InGaZnO4 (R3m) with Sb on 6.25% of the Zn sites (7.7×10²⁰ cm⁻³), crystal with Ga and Zn in separate layers, periodic array of neutral dopants, at the undoped r2SCAN lattice, site symmetry m, no spin-orbit coupling
functional: r²SCAN
remark: the same calculation in HSE06 missed its lab check
optical effective mass along c (undoped host with as many electrons in rigid bands): 0.395 m_e
optical effective mass perpendicular to c (undoped host with as many electrons in rigid bands): 0.389 m_e